Calculated properties

At the PBEsol ΔSCF on r2SCAN+rVV10 geometries level, a surface Si atom (bonded to 4 Ni and Si, and to N of the adsorbate; level with the adsorbate-free surface's top heavy atom) beside intact adsorbed tBuNH2 on bare NiSi(010), in the setting Pnma, whose b is the shortest axis (coverage 0.89 per nm²) (remark: its lab check passed, but had no case like this; the thin slab distorts; the surface is metastable, as it has a lower form) shows a core-level Si 2p3/2 binding energy (from the Fermi level, calibrated to one measured line) of 100.01 eV and a core-level Si 2p3/2 binding-energy shift (relative to the substrate's own line) of 0.24 eV.
At the HSE06 ΔSCF on r2SCAN+rVV10 geometries level, a surface Si atom (bonded to C and 2 Si, and to O of the adsorbate; 1.8 Å below the adsorbate-free surface's top heavy atom; one of 2 alike) beside reacted RuO4 (split into HORu (with H from the slab, on C) and 3 × O (on Si)) on Si(111) with a full monolayer of CH3 in on-top sites (surface coverage 0.87 nm⁻²) (remark: its lab check passed, but had no case like this; other products may be lower) shows a core-level Si 2p3/2 binding energy (from the vacuum level of the adsorbate-free surface, calibrated to one measured line) of 103.83 eV and a core-level Si 2p3/2 binding-energy shift (relative to the substrate's own line) of 0.68 eV.
According to r2SCAN ΔSCF on r2SCAN+rVV10 geometries, a surface Si atom (bonded to Si and 2 Ge, and to C of the adsorbate; 2.0 Å below the adsorbate-free surface's top heavy atom) beside reacted MgCp2 (turned into C10H10ClMg (with Cl from the slab, on Cl and Si)) on Si0.5Ge0.5(100)-(2×1), with one Cl on each dimer atom (coverage 0.82 per nm²) (remark: its lab check passed, but had no case like this; one random arrangement of the alloy; other products may be lower) has a core-level Si 2p3/2 binding energy (from the vacuum level of the adsorbate-free surface, calibrated to one measured line) of 105.48 eV, a core-level Si 2p3/2 binding-energy shift (relative to the substrate's own line) of 0.17 eV, an initial-state part of the Si 2p3/2 shift (relative to the substrate's own line) of -0.03 eV and a final-state (screening) part of the Si 2p3/2 shift (relative to the substrate's own line) of 0.20 eV.
At the r2SCAN ΔSCF on r2SCAN+rVV10 geometries level, a Si atom (bonded to 2 N and 2 C) of intact adsorbed SiMe2(NMe2)2 on clean Cu(100) (surface coverage 0.99 nm⁻²) (remark: its lab check passed, but had no case like this; the hole is probably overscreened in this small cell) shows a core-level Si 2p3/2 binding energy (from the Fermi level, calibrated to one measured line) of 102.01 eV.
According to r2SCAN ΔSCF on r2SCAN+rVV10 geometries, a Si atom (in C2H6ClSi; bonded to 2 C and Cl, and to Si of the surface) of reacted SiMe2Cl2 (split into C2H6ClSi (on Si and Ti) and Cl (on Ti)) on bare C54-TiSi2(001) (coverage 0.64 per nm²) (remark: its lab check passed, but had no case like this; the thin slab distorts; the surface is metastable, as it has a lower form; other products may be lower) has a core-level Si 2p3/2 binding energy (from the Fermi level, calibrated to one measured line) of 100.89 eV, a core-level Si 2p3/2 binding-energy shift (relative to the substrate's own line) of 1.92 eV, an initial-state part of the Si 2p3/2 shift (relative to the substrate's own line) of 1.07 eV and a final-state (screening) part of the Si 2p3/2 shift (relative to the substrate's own line) of 0.85 eV.
According to PBEsol ΔSCF on r2SCAN+rVV10 geometries, a surface Si atom (bonded to 4 Co and 3 Si, and to Hf of the adsorbate; 1.5 Å below the adsorbate-free surface's top heavy atom) beside reacted HfI4 (split into HfI3 (on Co and Si) and I (on Co and Si)) on adsorbate-free CoSi2(111) cut to expose an intact Si-Co-Si sandwich layer (surface coverage 0.91 nm⁻²) (remark: its lab check passed, but had no case like this; other products may be lower) has a core-level Si 2p3/2 binding energy (from the Fermi level, calibrated to one measured line) of 99.50 eV and a core-level Si 2p3/2 binding-energy shift (relative to the substrate's own line) of -0.08 eV.
At the PBEsol ΔSCF on r2SCAN+rVV10 geometries level, a Si atom (in C5H12CuSi; bonded to 4 C) of the adsorbed product of the step O-H* + Cu(hfac)(vtms) → O-Cu(vtms)* + Hhfac (vtms = vinyltrimethylsilane) on hydroxylated monoclinic HfO2(-111), with 2.3 terminal OH and 2.3 bridging OH per nm² (coverage 0.76 per nm²) (remark: its lab check passed, but had no case like this; the product may have lower forms) shows a core-level Si 2p3/2 binding energy (from the vacuum level of the adsorbate-free surface, calibrated to one measured line) of 105.35 eV.
At the PBEsol ΔSCF on r2SCAN+rVV10 geometries level, a Si atom (in a molecule with no bond to the surface; bonded to H and 3 N) of intact adsorbed SiH(NMe2)3 on β-Si3N4(0001) with 6.0 NH2 and 6.0 NH per nm² (coverage 0.67 per nm²) (remark: its lab check passed, but had no case like this) shows a core-level Si 2p3/2 binding energy (from the vacuum level of the adsorbate-free surface, calibrated to one measured line) of 105.63 eV and a core-level Si 2p3/2 binding-energy shift (relative to the substrate's own line) of 1.08 eV.
According to r2SCAN ΔSCF on r2SCAN+rVV10 geometries, a Si atom (in Cl2Si; bonded to 2 Cl, and to 3 O of the surface) of the adsorbed product of the step O-H* + O-SiCl3* → (O)2SiCl2* + HCl (earlier: SiCl4 binds at O-H and loses Cl as HCl) on hydroxylated α-Al2O3(0001) termination with 15.3 μ-OH/nm² (surface coverage 0.73 nm⁻²) (remark: its lab check passed, but had no case like this; the product may have lower forms) has a core-level Si 2p3/2 binding energy (from the vacuum level of the adsorbate-free surface, calibrated to one measured line) of 106.96 eV.
According to PBEsol ΔSCF on r2SCAN+rVV10 geometries, a Si atom (in SiH3; bonded to 3 H, and to N of the surface) of reacted SiH4 (split into SiH3 (on N) and H (on Ga)) on bare GaN(10-10) (coverage 1.01 per nm²) (remark: its lab check passed, but had no case like this; other products may be lower) has a core-level Si 2p3/2 binding energy (from the vacuum level of the adsorbate-free surface, calibrated to one measured line) of 106.11 eV.
According to RPBE ΔSCF on r2SCAN+rVV10 geometries, a Si atom (in C6H14NSi; bonded to N, and to 3 Pt of the surface) of reacted SiH3(NiPr2) (split into C6H14NSi (on Pt) and 3 × H (on Pt)) on clean Pt(111) (surface coverage 0.94 nm⁻²) (remark: its lab check passed, but had no case like this; other products may be lower) has a core-level Si 2p3/2 binding energy (from the Fermi level, calibrated to one measured line) of 99.77 eV.
According to HSE06 ΔSCF on r2SCAN+rVV10 geometries, a Si atom (in Cl5Si2; bonded to 2 Cl and Si, and to Ge of the surface) of reacted Si2Cl6 (split into Cl5Si2 (on Ge) and Cl (on Ge)) on bare Ge(100), with buckled dimers (p(2×2)) (coverage 0.78 per nm²) (remark: its lab check passed, but had no case like this; other products may be lower) has a core-level Si 2p3/2 binding energy (from the vacuum level of the adsorbate-free surface, calibrated to one measured line) of 106.50 eV.
According to HSE06 ΔSCF on r2SCAN+rVV10 geometries, a Si atom (in C3H9Si; bonded to 3 C, and to O of the surface) of the adsorbed product of the step SiMe3(NMe2) → SiMe3* + NMe2* on clean (0001) surface of α-quartz SiO2, reconstructed into siloxane bridges (surface coverage 0.70 nm⁻²) (remark: its lab check passed, but had no case like this; the product may have lower forms) has a core-level Si 2p3/2 binding energy (from the vacuum level of the adsorbate-free surface, calibrated to one measured line) of 106.49 eV and a core-level Si 2p3/2 binding-energy shift (relative to the substrate's own line) of -2.54 eV.
According to PBEsol ΔSCF on r2SCAN+rVV10 geometries, a Si atom (bonded to N and 3 C) of intact adsorbed SiMe3(NMe2) on hydroxylated wurtzite ZnO(0001) surface with 5.6 OH per nm² in bridge sites (surface coverage 0.92 nm⁻²) (remark: its lab check passed, but had no case like this; the slab has an unscreened polarization field; the slab's own field lowers the top's lines by roughly 0.2 eV against the substrate's; a bond of the surface opens) has a core-level Si 2p3/2 binding energy (from the vacuum level of the adsorbate-free surface, calibrated to one measured line) of 104.81 eV.
According to r2SCAN ΔSCF on r2SCAN+rVV10 geometries, a Si atom (bonded to 3 H and N) of intact adsorbed SiH3(NMe2) on clean Al(111) (surface coverage 0.91 nm⁻²) (remark: its lab check passed, but had no case like this) has a core-level Si 2p3/2 binding energy (from the Fermi level, calibrated to one measured line) of 101.83 eV.
According to r2SCAN ΔSCF on r2SCAN+rVV10 geometries, a Si atom (in C3H9Si; bonded to 3 C, and to 3 Ta of the surface) of reacted SiHMe3 (split into C3H9Si (on Ta) and H (on Ta)) on clean Ta(110) (surface coverage 0.81 nm⁻²) (remark: its lab check passed, but had no case like this; other products may be lower) has a core-level Si 2p3/2 binding energy (from the Fermi level, calibrated to one measured line) of 99.79 eV.
According to r2SCAN ΔSCF on r2SCAN+rVV10 geometries, a Si atom (in H8NSi3; bonded to 3 H and N; Si-N 1.78 Å) of reacted trisilylamine (split into H8NSi3 (on Ga and O) and H (on Ga)) on bare (010) β-Ga2O3 (surface coverage 0.73 nm⁻²) (remark: its lab check passed, but had no case like this; the surface is metastable, as it has a lower form; other products may be lower) has a core-level Si 2p3/2 binding energy (from the vacuum level of the adsorbate-free surface, calibrated to one measured line) of 107.93 eV.
According to PBEsol ΔSCF on r2SCAN+rVV10 geometries, a Si atom (in SiH3; bonded to 3 H, and to O and Cu of the surface) of reacted SiH4 (split into SiH3 (on Cu and O) and H (on Cu)) on clean Cu2O(111) slab (surface coverage 0.81 nm⁻²) (remark: its lab check passed, but had no case like this; another termination may be more stable; the surface is metastable, as it has a lower form; includes a rearrangement of the slab; other products may be lower) has a core-level Si 2p3/2 binding energy (from the vacuum level of the adsorbate-free surface, calibrated to one measured line) of 106.27 eV.
According to HSE06 ΔSCF on r2SCAN+rVV10 geometries, a surface Si atom (bonded to 3 C, and to O of the adsorbate; 0.5 Å below the adsorbate-free surface's top heavy atom) beside adsorbed atomic O on (000-1) face of SiC (4H polytype) in which every outermost carbon atom carries one hydrogen atom (surface coverage 1.02 nm⁻²) (remark: at best metastable, as a reacted form is lower; a bond of the surface opens) has a core-level Si 2p3/2 binding energy (from the vacuum level of the adsorbate-free surface, calibrated to one measured line) of 103.91 eV and a core-level Si 2p3/2 binding-energy shift (relative to the substrate's own line) of 0.46 eV.